Calculated properties

TiO₂ (titania), slab cut parallel to the (100) plane, around 9 Å in thickness | PBE | lattice constant a 2.970 Å | lattice constant b 4.648 Å | mean distance to the nearest neighbour 1.856 Å | height between the outermost atoms 8.912 Å
Ti2C (R-3m), (11-20) surface, 7.7 Å film | LDA | surface energy 3.48 J/m2